Computed values

r2SCAN+rVV10 run on Al4Sb3As (P-43m), P on Al's site, an ordered alloy finished: number of singly occupied orbitals in the +2 charge state = 0.0, number of singly occupied orbitals in the +1 charge state = 1, number of singly occupied orbitals in the 0 charge state = 0.0, local magnetic moment on the P atom in charge state +1, within its PAW sphere = 0.09 μ_B
DFT (r2SCAN) run on orthorhombic perovskite PbZrO3 (Pbam), substitutional Co on the Pb site, at the 4g position with 4 O nearest neighbors at 2.50 Å on average finished: number of singly occupied orbitals in the +4 charge state = 3, number of singly occupied orbitals in the +3 charge state = 2, number of singly occupied orbitals in the +1 charge state = 2, number of singly occupied orbitals in the 0 charge state = 1, number of singly occupied orbitals in the -1 charge state = 2, number of singly occupied orbitals in the -2 charge state = 1